Simulation summary

Compound & Space group & Theory & Formation enthalpy [eV per atom] \\
\hline
InGa3AlP5 & Cm & DFT (r2SCAN) & -0.53 \\